Computed values

rhombohedral Cd$_{2}$S$_{5}$Te$_{2}$Zn$_{5}$ (space group R3m) / PET-OMat-S (machine-learned potential) (remark: without LO-TO splitting) / highest phonon wavenumber at q = 0 (without LO–TO splitting): 315 cm^-1